DFT results

1. amorphous InGaZnO4, O atom (of a hydroxyl; neighbours Zn at 2.03 Å (which has 4 O), Zn at 2.07 Å (5 O), In at 2.35 Å (6 O); H at 0.970 Å; 0.97 Å from the defect) at interstitial H (charge +1; as a hydroxyl; nearest metals In at 2.5 Å, Zn at 2.5 Å, Zn at 2.5 Å, Ga at 2.8 Å and Zn at 3.1 Å): r²SCAN (remark: such values missed their lab check; a learned potential made the glass) ¹⁷O NMR quadrupolar coupling parameter C_Q -6.01 MHz, EFG asymmetry parameter η 0.33
2. non-crystalline In–Ga–Zn oxide with [In]:[Ga]:[Zn] = 1:1:2, O atom (bonded to 1 Ga and 2 Zn; 3.97 Å from the defect) at interstitial H (charge +1; as a hydroxyl; nearest metals Zn at 2.4 Å, Zn at 2.6 Å, Ga at 2.6 Å, In at 2.8 Å and Ga at 2.8 Å): r²SCAN (remark: such values missed their lab check; a learned potential made the glass) ¹⁷O NMR quadrupolar coupling parameter C_Q 4.34 MHz, EFG asymmetry parameter η 0.21
3. non-crystalline In–Ga–Zn oxide with [In]:[Ga]:[Zn] = 2:1:3, O atom (neighbours Zn at 1.98 Å (which has 4 O), In at 2.05 Å (4 O), In at 2.22 Å (6 O); 2.28 Å from the defect) at an O vacancy (charge +2; the missing O was bonded to 3 In and 1 Zn; nearest metals Zn at 2.1 Å, In at 2.2 Å, In at 2.4 Å, In at 2.6 Å and In at 3.5 Å): r²SCAN (remark: such values missed their lab check; a learned potential made the glass; includes a lasting rearrangement of the glass) ¹⁷O NMR quadrupolar coupling parameter C_Q 3.25 MHz, EFG asymmetry parameter η 0.42
4. amorphous In-Zn oxide (In:Zn = 1:5), O atom (bonded to 2 In and 2 Zn; 3.22 Å from the defect) at an O vacancy with one H 2.6 Å away (charge +1; as H on metal; the missing O was bonded to 1 In and 3 Zn; the metals nearest to the vacant site are Zn at 2.4 Å, Zn at 2.6 Å, Zn at 2.7 Å, In at 2.9 Å and Zn at 3.1 Å): LAK on r²SCAN geometries (remark: such values missed their lab check; a learned potential made the glass; includes a lasting rearrangement of the glass) ¹⁷O NMR quadrupolar coupling parameter C_Q -3.04 MHz
5. a-InGaO (In:Ga = 1:5), O atom (bonded to 3 Ga; 1.93 Å from the defect) at an O vacancy (charge 0; the missing O was bonded to 2 In and 2 Ga; nearest metals Ga at 1.0 Å, Ga at 2.2 Å, In at 2.2 Å, In at 2.8 Å and Ga at 3.2 Å): LAK on r²SCAN geometries (remark: such values missed their lab check; a learned potential made the glass) ¹⁷O NMR quadrupolar coupling parameter C_Q 5.49 MHz
6. a-GaZnO (Ga:Zn = 5:1), O atom (bonded to 3 Ga; 2.83 Å from the defect) at an O vacancy holding two H (charge +2; as one H on metal and a hydroxyl; the missing O was bonded to 3 Ga; nearest metals Ga at 1.8 Å, Ga at 1.8 Å, Ga at 2.5 Å, Ga at 3.3 Å and Ga at 3.4 Å): LAK on r²SCAN geometries (remark: such values missed their lab check; a learned potential made the glass) ¹⁷O NMR quadrupolar coupling parameter C_Q 5.95 MHz
7. amorphous In-Ga-Zn oxide (In:Ga:Zn = 1:4:1), O atom (bonded to 3 Ga at 1.86 to 2.07 Å), defect-free, quenched sample 5: r²SCAN (remark: such values missed their lab check; a learned potential made the glass) ¹⁷O NMR quadrupolar coupling parameter C_Q 5.15 MHz, EFG asymmetry parameter η 0.44
8. non-crystalline In–Ga–Zn oxide with [In]:[Ga]:[Zn] = 2:1:2, O atom (bonded to 2 In and 1 Zn; 3.10 Å from the defect) at an O vacancy (charge +2; the missing O was bonded to 1 In, 1 Ga and 1 Zn; nearest metals Zn at 2.7 Å, Zn at 2.7 Å, Ga at 2.8 Å, In at 3.1 Å and Ga at 3.6 Å): LAK on r²SCAN geometries (remark: such values missed their lab check; a learned potential made the glass; includes a lasting rearrangement of the glass) ¹⁷O NMR quadrupolar coupling parameter C_Q 4.20 MHz
9. a-InGaO (In:Ga = 1:1), O atom (bonded to 3 Ga; 3.14 Å from the defect) at an O vacancy holding two H (charge 0; as two H on metals; the missing O was bonded to 2 In and 2 Ga; nearest metals Ga at 2.2 Å, Ga at 2.2 Å, In at 2.3 Å, In at 2.8 Å and In at 3.4 Å): r²SCAN (remark: such values missed their lab check; a learned potential made the glass) ¹⁷O NMR quadrupolar coupling parameter C_Q 3.88 MHz, EFG asymmetry parameter η 0.66
10. a-InZnO (In:Zn = 5:1), O atom (bonded to 4 In; 2.78 Å from the defect) at an O vacancy holding one H (charge +1; as H on metal; the missing O was bonded to 3 In and 1 Zn; nearest metals In at 2.1 Å, In at 2.2 Å, In at 2.6 Å, Zn at 3.3 Å and In at 3.4 Å): HSE06 on r²SCAN geometries (remark: such values missed their lab check; a learned potential made the glass) ¹⁷O NMR quadrupolar coupling parameter C_Q -2.51 MHz
11. amorphous Ga2O3, O atom (bonded to 3 Ga at 1.84 to 1.94 Å) (the 2nd highest in coupling of 3 such), defect-free, quenched sample 7: HSE06 on r²SCAN geometries (remark: such values missed their lab check; a learned potential made the glass) ¹⁷O NMR quadrupolar coupling parameter C_Q 6.41 MHz
12. a-InGaO (In:Ga = 1:2), O atom (bonded to 3 Ga at 1.87 to 2.07 Å), defect-free quenched configuration #4: HSE06 on r²SCAN geometries (remark: such values missed their lab check; a learned potential made the glass) ¹⁷O NMR quadrupolar coupling parameter C_Q 3.76 MHz
13. a-GaZnO (Ga:Zn = 2:1), O atom (bonded to 2 Ga and 1 Zn; 2.60 Å from the defect) at an O vacancy holding two H (charge 0; as two H on metals; the missing O was bonded to 2 Ga and 2 Zn; nearest metals Zn at 1.7 Å, Ga at 2.0 Å, Ga at 2.2 Å, Zn at 2.4 Å and Zn at 3.5 Å): r²SCAN (remark: such values missed their lab check; a learned potential made the glass) ¹⁷O NMR quadrupolar coupling parameter C_Q 5.07 MHz, EFG asymmetry parameter η 0.22
14. amorphous Ga-Zn oxide (Ga:Zn = 1:5), O atom (bonded to 4 Zn; 2.58 Å from the defect) at interstitial H (charge -1; as a hydroxyl; nearest metals Zn at 2.4 Å, Zn at 2.5 Å, Zn at 2.6 Å, Zn at 2.6 Å and Zn at 2.8 Å): r²SCAN (remark: such values missed their lab check; a learned potential made the glass; it may ionize in a larger cell; metals trap two of the electrons, and in HSE06 such forms are almost never as stable as charge +1; includes a lasting rearrangement of the glass) ¹⁷O NMR quadrupolar coupling parameter C_Q 1.58 MHz, EFG asymmetry parameter η 0.14
15. amorphous In-Ga-Zn oxide (In:Ga:Zn = 3:2:1), O atom (bonded to 1 In and 2 Ga; 3.03 Å from the defect) at an O vacancy (charge +2; the missing O was bonded to 1 In and 2 Ga; nearest metals In at 1.9 Å, Ga at 2.2 Å, Ga at 2.7 Å, Ga at 3.4 Å and Ga at 3.5 Å): LAK on r²SCAN geometries (remark: such values missed their lab check; a learned potential made the glass; includes a lasting rearrangement of the glass) ¹⁷O NMR quadrupolar coupling parameter C_Q 3.83 MHz
16. amorphous In-Zn oxide (In:Zn = 1:2), O atom (bonded to 2 In and 2 Zn at 1.90 to 2.42 Å), defect-free, quenched sample 7: HSE06 on r²SCAN geometries (remark: such values missed their lab check; a learned potential made the glass) ¹⁷O NMR quadrupolar coupling parameter C_Q -2.38 MHz